First-principles data

With DFT (r2SCAN), we obtain for Ba2LaIn5As6 (P3m1) a volume per atom of 30.1 Å³/atom.
Calculations on CsCu7 (P-3m1) with r2SCAN+rVV10 yield a volume per atom of 22.2 Å³/atom.